DFT results

| Formula | Case | Method | Remark | Fermi-referenced Mo 3d5/2 XPS binding energy calibrated to a single measured peak [eV] | Binding energy offset of the molybdenum 3d5/2 photoemission peak from the substrate's own peak [eV] |
|---|---|---|---|---|---|
| adsorbate-free Mo(110) | surface Mo atom (bonded to 10 Mo, and to O of the adsorbate; level with the adsorbate-free surface's top heavy atom; one of 2 alike) beside reacted MeOH (split into CH3O (on Mo) and H (on Mo)), coverage 0.89 × 10¹⁴ cm⁻² | RPBE ΔSCF on r²SCAN+rVV10 geometries | other products may be lower | 227.80 | -0.10 |